| Crystal | Space group | System | Theory | Remark | Result |
|---|---|---|---|---|---|
| monoclinic ZrO2 | P21/c | Sc on Zr's site next to Y on Zr's site, charge -1, spin 1/2, about C1 symmetry, nucleus: Sc with 7 O at 2.08 to 2.28 Å, part of the defect, 2.15 Å from the atom with the most spin | HSE06 | transition-metal guests' couplings missed their lab check; this charge is never the stable one | isotropic ⁴⁵Sc hyperfine coupling a -13.4 MHz; axial ⁴⁵Sc hyperfine coupling b (A∥ = a + 2b) 0.34 MHz |
| the aqueous cleavage of the Si-Si bond of SiH2F-SiH3 (a cluster model of silicon) by F⁻ | - | 3 further explicit waters, etchant at 1 mol/L, associative path | r2SCAN-D4/SMD//B3LYP-D4 | this method missed its lab check; rough, as its top isn't a saddle | Gibbs energy barrier at 25 °C (largest rise from the reactants or any minimum reached first) 62.4 kJ/mol; log10 of the Eyring rate per bond in s⁻¹ (25 °C, 1 mol/L of etchant) 1.9 |
| transition state for the gas-phase protolysis reaction ZrCl4 + PH3 → Zr(PH2)Cl3 + HCl | - | on the singlet potential energy surface | ωB97X-D3(BJ) | - | magnitude of the imaginary frequency 580 cm-1; total Hirshfeld charge on the first reactant's atoms -0.06 e |
| yttrium atom replacing molybdenum next to a missing selenium atom in a free-standing 2H-MoSe2 monolayer | - | - | HSE06 | may be a broken-symmetry spin state; such sites, shapes and spins missed their lab check | net spin moment (charge 0) 1 μB; net spin moment (charge -1) 0.0 μB; net spin moment (charge -2) 1 μB |